{"formula": "hexagonal Al3Os", "sg": "P63/mmc, No. 194", "xc": "r²SCAN, from the Fermi surface", "mean plasma frequency [eV]": 4.65}
{"formula": "cubic CoTaTi2", "sg": "Fm-3m, No. 225", "xc": "r²SCAN+rVV10, from the Fermi surface", "mean plasma frequency [eV]": 4.75}
{"formula": "orthorhombic AgAsSe", "sg": "Pnma, No. 62", "xc": "r²SCAN+rVV10, from the Fermi surface", "mean plasma frequency [eV]": 0.97}
{"formula": "hexagonal BGa3Ti5", "sg": "P63/mcm, No. 193", "xc": "r²SCAN, from the Fermi surface", "mean plasma frequency [eV]": 1.86}
{"formula": "rhombohedral In3Te2", "sg": "R-3m, No. 166", "xc": "r²SCAN, from the Fermi surface", "mean plasma frequency [eV]": 4.35}
{"formula": "Y6MgNi2", "sg": "Immm", "xc": "r²SCAN, from the Fermi surface", "mean plasma frequency [eV]": 1.58}
{"formula": "W3Ni3C", "sg": "Fd-3m", "xc": "r²SCAN, from the Fermi surface", "mean plasma frequency [eV]": 1.91}
{"formula": "HfZr3C2", "sg": "R-3m", "xc": "r²SCAN, from the Fermi surface", "mean plasma frequency [eV]": 2.87}